{"compound": "AlAg2La8", "space_group": "C2/m", "system": "(110) surface plane, 9.8 Å thick", "method": "DFT (PBEsol)", "workfunction [eV]": 2.82}
{"compound": "aluminium sulfide", "space_group": "C2/m", "measured": "Al2S3 (wurtzite): band gap 4.1 eV (298 K)", "method": "rev-vdW-DF2", "calculated energy gap [eV]": 1.68}
{"compound": "Cu4Te2S", "space_group": "P2_1/m", "system": "neutral N at an interstitial site (N_i), 28-site supercell, all Δμ = 0 relative to the elemental phases", "method": "r2SCAN meta-GGA", "formation enthalpy [eV]": 1.98}
{"compound": "Al5Cu4Co", "space_group": "C2/m", "system": "(010) surface plane, 8.0 Å thick", "method": "HSE06 hybrid DFT", "calculated energy gap [eV]": 0.00}